Simulation summary

Crystal; Symmetry; System; Functional; Binding energy of one added He atom [eV]; Volume that one added He atom takes up [Å³]; Change of the cell's net moment with one He atom added [μB]
AlGe; P-1, No. 2; interstitial helium; DFT-r2SCAN; -1.00; 6.4; 0.00
NiP; Pbca, No. 61; interstitial helium; DFT-r2SCAN; -3.08; 6.7; 0.00